## monoclinic Ag₂MoI₄O₁₄ (C2/c)
HSE06, corrected for spin-orbit coupling results
ΔE_f: -0.48 eV atom⁻¹

## palmierite-type Sr₃(PO₄)₂
rev-vdW-DF2 results
isotropic modulus of rigidity: 48.8 GPa
aggregate Young's modulus: 125 GPa
orientation-averaged Poisson's ratio: 0.278
elastic stiffness coefficient c11: 155 GPa
elastic stiffness coefficient c12: 62.3 GPa
elastic stiffness coefficient c13: 53.8 GPa